{"formula": "K2PbCl4F2", "sg": "C2/m", "xc": "r2SCAN+rVV10", "mean Bader charge on potassium atoms [e]": 0.89, "mean Bader charge on lead atoms [e]": 1.99, "mean Bader charge on chlorine atoms [e]": -0.58, "mean Bader charge on fluorine atoms [e]": -0.72}
{"formula": "Sc3Pd2Ag3", "sg": "P-62m", "xc": "r2SCAN", "mean Bader charge on scandium atoms [e]": 1.61, "mean Bader charge on palladium atoms [e]": -1.44, "mean Bader charge on silver atoms [e]": -0.65}
{"formula": "bismuth rhenium oxide (BiRe2O6)", "sg": "C2/c", "xc": "r2SCAN", "mean Bader charge on bismuth atoms [e]": 1.98, "mean Bader charge on rhenium atoms [e]": 2.37, "mean Bader charge on oxygen atoms [e]": -1.12}
{"formula": "rubidium rhodium arsenide (RbRhAs)", "sg": "P4/nmm", "xc": "r2SCAN+rVV10", "mean Bader charge on rubidium atoms [e]": 0.54, "mean Bader charge on rhodium atoms [e]": -0.21, "mean Bader charge on arsenic atoms [e]": -0.31}